Calculated properties

Calculations on WNbCN (Pmm2) (-4.5% biaxial strain in the (010) plane) with DFT-PBEsol yield an electronic DOS in a window of about ±0.2 eV centered on the Fermi energy of 0.134 states/eV per atom, a strain energy per atom of 116.5 meV/atom and a mean biaxial stress (tension positive) of -40.43 GPa.

Calculations on Tl5Te3 (I4/mcm) (+2% biaxial strain in the (100) plane) with PET-OMat-S (machine-learned potential) yield a strain energy per atom of 3.363 meV/atom and a mean biaxial stress (tension positive) of 0.753 GPa.

With revTPSS, we obtain for holmium arsenide (HoAs) (Fm-3m) (+1.5% biaxial strain in the (110) plane) (remark: not the ground state) a ⟨v_F⟩ of 1.354 10⁵ m/s and a maximum local spin moment of 3.739 μ_B.

Calculations on AuGaO2 (P4mm) with r2SCAN+rVV10 yield an electronic DOS in a window of about ±0.2 eV centered on the Fermi energy of 0.401 states/eV per atom and a ⟨v_F⟩ of 6.316 10⁵ m/s.